Task: estimate the r2SCAN+rVV10 result for the removal of one surface atom as CF2(g) on initially bare diamond(100), with symmetric dimers (2×1), after adsorbing 7.9 HF per nm² (1.01 nm² slab cell) (remark: not checked against measurements; an upper bound; r2SCAN+rVV10's magnetism here may be an artefact).
Answer: lowest removal energy found among the sites, with any ligands supplied by the surface 8.45 eV

Q: What does RPBE//r2SCAN+rVV10 give for the removal of one surface atom as Ge(g) on 3.1 O per nm² adsorbed on Ge(100)-(2×1) with both atoms of every dimer singly capped by H (1.28 nm² slab cell) (remark: not checked against measurements; a rebuilt layer, which a real surface needn't reach; an upper bound)?
A: The lowest removal energy found among the sites, with any ligands supplied by the surface is 3.82 eV.